Computed values

[r²SCAN on r²SCAN+rVV10 geometries] hydroxylated monoclinic ZrO2(-111) surface (4.5 bridging OH/nm²), surface Zr atom (bonded to 6 O, and to O of the adsorbate; 1.6 Å below the adsorbate-free surface's top heavy atom) beside intact adsorbed CF3COOH, coverage 0.75 per nm² (remark: at best metastable, as a reacted form is lower; a bond of the surface opens): Bader atomic charge q(Zr) in the electronic ground state = 2.63 e, QTAIM charge of Zr in the presence of the core hole, including the hole's charge = 2.67 e